BLYP+D3(BJ) gives Ga substituting for Cd in MgCdZn4S6 (R3) (1 in 4) (remark: doubtful: the moment doesn't fit the electron count, so bands are partly filled on this k-mesh) a total spin magnetic moment of the cell of 0.750 Bohr magnetons and a largest on-site spin moment of 0.225 Bohr magnetons.
optB88-vdW gives RbTlIn2I4 (P2/m) a calculated energy band gap of 1.97 eV.
BEEF-vdW gives SrLa3Au4 (P4/mmm, no. 123) an electronic density of states near the Fermi level (within about 0.4 eV) of 0.875 states/eV per atom.
rVV10 gives the neutral Se self-interstitial (Se_i) in HfTaSe (P4/nmm, no. 129) (supercell size: 24 atoms) an electronic density of states near the Fermi level (within about 0.4 eV) of 0.372 states/eV per atom.
r²SCAN predicts that a neutral missing Ni atom (v_Ni) in ScNiAlO4 (Imma, no. 74) (supercell size: 28 atoms) (remark: not the ground state) has a total spin magnetic moment of the cell of 4 Bohr magnetons and a largest on-site spin moment of 1.611 Bohr magnetons.
MACE-MPA-0 (machine-learned potential) gives the (10-10) Sc2Zn3Al surface (P63/mmc, no. 194) (film thickness 9.1 Å) an E_surf of 1.38 J/m2.
r²SCAN gives Ca4BiAsO (Cmcm, no. 63) a formation energy per atom of -1.83 eV per atom.
rMS-RPBEl gives As substituting for Se (next to 1 Ta and 2 W) in a sheet of TaWS2Se2 (1 in 12) (remark: doubtful) a workfunction of 5.59 eV.
GGA-PBEsol predicts that La8Pt2Se2TeS3 (C2/m, no. 12) has a volume of 26.8 Å³ per atom.
HSE06+D3 predicts that an atomically thin sheet of HfSn2S3Se3 (R3, no. 146) (layer count 3) has a calculated energy band gap of 0.96 eV.
PET-OMat-S (machine-learned potential) gives Pt5Sn2 (P4/mmm) a stiffness matrix element C44 of 66.03 GPa and a Hill-averaged Poisson ratio of 0.351.
GGA-PBEsol predicts that a neutral missing Br atom (v_Br) (site 2 of 3) in Rb2AgBr3 (Pnma, no. 62) (supercell size: 48 atoms) has a largest displacement of a host atom of 1.088 angstrom.
r²SCAN predicts that Ag2Cu3Al2 (C2/m) has a volume of 13.9 Å³ per atom.
HSE gives the (100) SrNiGe2 surface (Cmmm, no. 65) (film thickness 10.3 Å) an electronic density of states near the Fermi level (within about 0.2 eV) of 0.364 states/eV per atom.
HSE predicts that the (110) TaAu2Cu surface (P4/mmm, no. 123) (film thickness 6.2 Å) has a calculated energy band gap of 0.00 eV.
r²SCAN predicts that a neutral missing Sr atom (v_Sr) (3-fold site) in Sr8PtBi5 (I-4, no. 82) (28-site supercell, all Δμ = 0 relative to the elemental phases) (remark: doubtful: a reported test of magnetic order or of stability may not show what is said of it) has an E_f of 2.71 eV.